CCO adsorbed on Rh(211) already carrying 3.7 CHC adsorbates per square nanometre, in-plane cell area 1.07 nm²
functional: rev-vdW-DF2
net Bader charge on the adsorbate: -0.47 e
work function change on adsorption: 0.30 eV
highest harmonic wavenumber of the adsorbate: 1847 cm-1

N₂O adsorbed on Ru(0001) already carrying 4.9 C₂H₅ adsorbates per square nanometre, in-plane cell area 1.02 nm²
functional: rev-vdW-DF2
remark: the layer has a lower arrangement that the search missed; the search may have missed a lower arrangement of the layer
net Bader charge on the adsorbate: -1.28 e
work function change on adsorption: 0.30 eV
highest harmonic wavenumber of the adsorbate: 857 cm-1